First-principles data

- CrCo2PdN (chromium cobalt palladium nitride) (P4/mmm), +2.4% strain applied along the [001] axis: PBEsol calculated E_gap 0.00 eV
- SrPb2Hf3O9 (strontium lead hafnium oxide) (Cmmm): HSE06 calculated E_gap 4.34 eV
- Co-Ni-Cu-Al compound CoNiCuAl2 (P3m1), 6 GPa: r²SCAN calculated E_gap 0.00 eV
- KNaCdSnS4 (I-4), ordering with I-4 symmetry, 100% of pairs unlike: PBE0 calculated E_gap 3.72 eV
- CaYPTe (R3m), keeping the CaLaPTe lattice: HSE06+SOC calculated E_gap 1.09 eV
- Ga5As2Sb3 (I-4m2), +1.6% strain applied along the [110] axis: r2SCANh calculated E_gap 0.71 eV
- Pt2Si3 (platinum silicide) (P6_3/mmc), uniaxial [11-20] strain of +1%, laterally clamped: PBEsol calculated E_gap 0.00 eV
- Ta2Re4Mo (C2/m): LDA calculated E_gap 0.00 eV